r2SCAN run on Fe2CoAl (Pmmm) finished: spontaneous magnetization = 1.55 T, spin polarization ratio at the Fermi level = -45 %